{"compound": "amorphous InGaZnO4 (cooled at 270 K/ps)", "system": "O atom (bonded to 3 In and 1 Ga at 1.82 to 2.24 Å), defect-free, quenched sample 7", "method": "HSE06 on r²SCAN geometries", "remark": "such values missed their lab check; a learned potential made the glass", "¹⁷O quadrupolar coupling constant C_Q [MHz]": -2.74}